Computed values

Formula & System & Method & Remark & Result \\
\hline
gaseous NiH(dmap) & name: (1-dimethylamino-2-propoxo)hydridonickel & ωB97M-V//ωB97X-D3(BJ) & spin-contaminated & energy of the optimised cation relative to the vertically ionised molecule -0.59 eV \\
gas-phase dissociative electron attachment e⁻ + Al(SiMe3)Cl → AlCl⁻ + SiMe3 & - & r2SCAN-D4//ωB97X-D3(BJ) & not checked against measurements & reaction threshold energy from thermochemistry at 0 K 0.91 eV \\
4H-SiC & Cl incorporated on the C sublattice, 4H structure, h site of the C sublattice, defect charge +3, 1 × 10^20 defects per cm³, scattering by free carriers omitted & PBEsol (partly with r2SCAN force constants) + T-matrix and Boltzmann transport & the same calculation in r2SCAN missed its lab check on dopants that give free carriers; the defect's scattering is probably a little low; from a small supercell, whose images affect the defect strongly & ⟨τ_ph-def⁻¹⟩ at 2 THz (IFC perturbation only) 0.16 ns⁻¹; ⟨τ_ph-def⁻¹⟩ at 3 THz (IFC perturbation only) 0.89 ns⁻¹; ⟨τ_ph-def⁻¹⟩ at 4 THz (IFC perturbation only) 3.2 ns⁻¹; ⟨τ_ph-def⁻¹⟩ at 6 THz (IFC perturbation only) 41 ns⁻¹; ⟨τ_ph-def⁻¹⟩ at 8 THz (IFC perturbation only) 140 ns⁻¹; ⟨τ_ph-def⁻¹⟩ at 12 THz (IFC perturbation only) 85 ns⁻¹ \\
bare W(100) & one impact of a neutral 8 eV He atom, incident along the normal, on a line that passes 0.53 Å from W at the top and 1.73 Å from W 1.5 Å below the top, slab at 0 K & r2SCAN molecular dynamics & not checked against measurements; one trajectory, not a mean & number of ruptured substrate bonds in the final configuration 0.00 \\